Simulation summary

* reaction Ru(CH2CHCHCH2)(PhEt)* → Ru(CH2CHCHCH)(PhEt)* + H* on Ru(10-15) precovered with 5.9 O per nm², 1.69 nm² cell, PhEt: ethylbenzene: RPBE//rev-vdW-DF2 (remark: the layer rearranges into a higher form than its reference, and a lower one may exist; the search may have missed a lower arrangement of the layer; it binds differently on the clean surface) energy of the transition state less that on the clean surface, both relative to the gas 1.72 eV
* the reaction HCOOH* → HCOO* + H* on Rh(111) precovered with 1.9 (MeCp) per nm², 1.57 nm² cell: optB88-vdW//rev-vdW-DF2 (remark: the same calculation in rev-vdW-DF2 missed its lab check on clean surfaces' barriers; the clean surface's cell may differ in width) energy of the transition state less that on the clean surface, both relative to the gas -0.14 eV
* Ir(acac)(CO)2(ads) → Ir(acac)(CO)(ads) + CO(ads) on Ir(111) at a precoverage of 23.0 B nm⁻², 1.61 nm² cell, acac: acetylacetonate: optB88-vdW//rev-vdW-DF2 (remark: the same calculation in rev-vdW-DF2 missed its lab check on clean surfaces' barriers; the layer has a lower arrangement that the search missed; the barrier may be far too high, as the path may not begin at the reactant's lowest pose; the surface itself rearranges; the search may have missed a lower arrangement of the layer; it binds differently on the clean surface) energy of the transition state less that on the clean surface, both relative to the gas 0.64 eV
* MoO2Br2* → MoO2Br* + Br* on Mo(321) precovered with 6.3 Br/nm², 1.11 nm² cell: RPBE//rev-vdW-DF2 (remark: the saddle has no imaginary mode on a rigid slab; the layer rearranges into a higher form than its reference, and a lower one may exist; the clean surface's value is doubtful) energy of the transition state less that on the clean surface, both relative to the gas 3.83 eV